DFT results

With r2SCAN+rVV10, we obtain for the (100) surface of Ni₂RuW in No. 119 (5.5 Å thick) a surface energy of 3.52 J/m².
Calculations on the (001) surface of ScSeS in C2/m (5.0 Å film) with PET-MAD-S 1.6 (machine-learned potential) yield a surface energy of 0.28 J/m².
With HSE06, we obtain for the (110) surface of InPtZr in No. 216 (9.0 Å thick) (remark: doubtful: it includes the strain energy of another functional's geometry) a surface energy of 1.43 J/m².
With HISS, we obtain for the (010) surface of HgCu₂GeS₃Se in No. 8 (7.8 Å thick) (remark: doubtful: it includes the strain energy of another functional's geometry) a surface energy of 0.43 J/m².
With PBEsol, we obtain for the (001) surface of rhodium in No. 225 (9.4 Å thick) a surface energy of 2.77 J/m².
With vdW-DF-C09, we obtain for the (11-20) surface of Bi₂PtNi in No. 164 (10.7 Å thick) a surface energy of 1.13 J/m².
Calculations on the (110) surface of Ti2Pd2GaSb in I-42d (4.3 Å film) with r2SCAN (remark: doubtful: it includes the strain energy of another functional's geometry) yield a surface energy of 1.60 J/m².
With PBEsol, we obtain for the (10-10) surface of Ga₃RuCa₂ in No. 194 (14.2 Å thick) a surface energy of 0.92 J/m².